Compound; Symmetry; System; Functional; Remark; Result
amorphous SiO2 surface with an OH density of 4.1 nm⁻²; -; "reaction Ru(tmm)(CO)3 → Ru(tmm)(CO)2* + CO (Ru(tmm)(CO)3 = tricarbonyl(trimethylenemethane)ruthenium) at a full inhibitor layer of trimethoxy(propyl)silane (bound by Si(nPr)(OMe)3 + H* → SiC5H13O2* + CH4O; 2.8 per nm²), A = 1.45 nm² per cell"; HSE06-D3(BJ)//r2SCAN+rVV10; "not checked against measurements; a structure isn't fully relaxed; from a constrained structure, not a true saddle; one patch of a glass that a learned potential made; the slab has a lower form"; "saddle-point energy relative to the isolated reactants 6.36 eV; E_TS − E_IS, with the adsorbed state as initial state (IS) 6.82 eV; transition-state energy difference between the inhibited and uninhibited surfaces (inhibited − uninhibited, each at its best site) 5.42 eV"
180° wall with an (100) wall plane in the polar o-phase (Pca2_1) of HfO2; -; with the tetragonal pattern reversed and the polar layers in register, at -3% biaxial strain across the polar axis; LDA on r2SCAN+rVV10 geometries; not checked against measurements; "domain wall formation energy per unit area 115.9 mJ/m²; barrier for the whole wall to move one step with oxygen crossing the cation plane 74.7 mJ/m²"
β-Si3N4; -; point defect Sb(N), charge -3, spin 1/2, on the N site with 3 Si at a mean 1.74 Å, about C1 symmetry, nucleus: Si with 3 N at 1.82 to 1.84 Å and 1 Si at 2.40 Å, 3.04 Å from the atom with the most spin; PBEsol on HSE06 geometries; "this charge is never the stable one; the isotropic part lacks core polarization"; "²⁹Si isotropic hf coupling (A_xx + A_yy + A_zz)/3 -56.3 MHz; silicon-29 dipolar hyperfine coupling constant (A∥ − A_iso)/2 -8.24 MHz"
gaseous AlMe2(NMe2)⁺; -; doublet, cation of: (dimethylamido)dimethylaluminium; ωB97X-D3(BJ); -; "Hirshfeld partial charge on aluminum 0.70 e; Hirshfeld charge on each CH3 ligand -0.09 e; dimethylamido ligand charge (Hirshfeld) 0.48 e; integrated spin density on the Al atom (Hirshfeld partitioning) 0.05; Hirshfeld spin population on each methyl ligand 0; sum of Hirshfeld atomic spin populations over the dimethylamido ligand 0.95"
hexagonal MoC; No. 187; vacancy-mediated aluminum diffusion, on the C sublattice, in a pair with one C vacancy; PBEsol on r2SCAN geometries; "not checked against measurements; an upper bound; activation energies built on it missed their lab check"; "E_m in the (001) plane 2.22 eV; E_m (3D), upper bound 4.94 eV; highest saddle-point energy for solute jumps, relative to the most stable solute–vacancy pair 0.91 eV"
the gas-phase ligand exchange Rh(CH2CHCH2)3 + SiCl4 → Rh(CH2CHCH2)2Cl + SiCl3CH2CHCH2; -; -; PBE0-D3(BJ)//ωB97X-D3(BJ); "not checked against measurements; part of the path wasn't followed, so the barrier may be higher"; ΔH‡ (298 K, singlet path, vs. separated reactants) 98.3 kJ/mol
SiMe2Cl2 adsorbed on Si(100)-(2×1), with one Cl on each dimer atom; -; non-dissociative adsorption, θ = 0.85 nm⁻²; r2SCAN+rVV10; -; shortest adsorbate-surface Cl···Cl contact (non-bonded) 3.48 Å
interstitial C at the coincidence interface of Al3Sc(111) with Si-terminated 3C-SiC(111); -; energetically preferred interstitial site, solute coverage of one atom per 1.16 nm², surface unit cells matched 4:13, relative rotation 13.9°, 4.1% and 4.1% strain on SiC; r2SCAN; "not checked against measurements; an idealized interface, with no sites tried inside the SiC"; energy of the segregated solute minus that of the solute at an interstitial site in bulk Al3Sc -0.76 eV
monoclinic HfO2(010) between TiN(001) electrodes with 3.7 more O per nm²; -; "Ti atom (bonded to 5 N at 2.00 to 2.19 Å and 1 F at 2.21 Å; bonded to the added F; in the electrode's outer plane) at F on O's site (2.0 Å into the monoclinic HfO2(010) from the electrode's outer plane) in a stack"; LAK ΔSCF on r2SCAN geometries; "atoms' shifts narrowly missed their lab check; one small model of the interface"; Ti 2p core-level shift (CLS) referenced to the same atom in the defect-free cell -0.44 eV
a-SiC:H with 42 at.% H (modeled as Si40C44H60); -; one CH4 molecule, saddle point at one cell's diffusion bottleneck, centred 1.1 Å from the closest atom of the pristine glass, with a shortest contact of 1.73 Å (H–H); r2SCAN+rVV10; the glass is a bond-switching model; "harmonic vibrational frequency of the guest's 13th highest mode with the glass atoms frozen 330 1/cm; harmonic vibrational frequency of the guest's 14th highest mode with the glass atoms frozen 240 1/cm"
cyclo-CCCH2CH2CCHCH2CH_ads at the Rh(211) surface; -; -; rev-vdW-DF2; -; "net atoms-in-molecules (AIM) charge of the adsorbate -0.52 e; work function change upon adsorption at one adsorbate per 1.07 nm² -0.77 eV; highest adsorbate normal-mode frequency (harmonic approximation) 3023 1/cm"
V2P; Pnma; -; rev-vdW-DF2; -; "closest P–P separation 3.255 Å; nearest P–V separation 2.323 Å; closest V–V separation 2.520 Å"
amorphous In-Ga-O with In:Ga = 1:2; -; "O atom (bonded to 1 In and 2 Ga; 3.08 Å from the defect) at an O vacancy holding one H (charge -1; as H on metal; the missing O was bonded to 2 In and 2 Ga; nearest metals Ga at 1.9 Å, Ga at 2.4 Å, In at 2.5 Å, In at 2.6 Å and In at 2.7 Å)"; r2SCAN; "not checked against measurements; a learned potential made the glass; metals trap two of the electrons, and in HSE06 such forms are almost never as stable as charge +1; without the cell's charged background, about 0.2 eV higher per unit of positive charge; with the core hole its sign may differ"; "initial-state O 1s binding energy relative to the average for oxygen in the defect-free film 0.02 eV; ΔE_B(O 1s, initial state) with respect to the same site in the defect-free cell 0.05 eV"
perovskite SrTiO3; -; (110) film clamped to the lattice of CaRuO3, space group Imm2; DD-PBE0 on r2SCAN+rVV10 geometries; not checked against measurements; calculated band gap E_g 3.4 eV
free-standing Hf0.5Zr0.5O2 slab (parent phase: tetragonal P42/nmc, orientation: (110), cation layers: 6); -; indexed with a = 3.6 Å, b = 3.6 Å, c = 5.2 Å, alternating Hf/Zr layers, coverage of 4 H2O per 26 Å² surface cell on each side; HSE06 on r2SCAN+rVV10 geometries; "this method missed its lab check; some molecules are loosely bound and turn easily; sensitive to the arrangement of H; the k-mesh can miss a band edge"; bulk-referenced ionization potential (average of the two surfaces) 7.44 eV
the reaction 3 RuSi(s) + RuH2(PF3)4(g) → 4 RuP(s) + 3 SiF4(g) + H2(g); -; -; rev-vdW-DF2; this method missed its lab check, putting depositions too far uphill; "E_elec(products) − E_elec(reactants) -8.79 eV; ΔG at 200 °C with each gas at 1 bar -10.85 eV; ΔG at 300 °C with each gas at 1 bar -11.24 eV; ΔG at 400 °C with each gas at 1 bar -11.63 eV"